Calculated properties

## ScNiAu₂ (space group I-4m2)
r2SCAN results
mean interband ε2 from 800 to 2500 nm: 15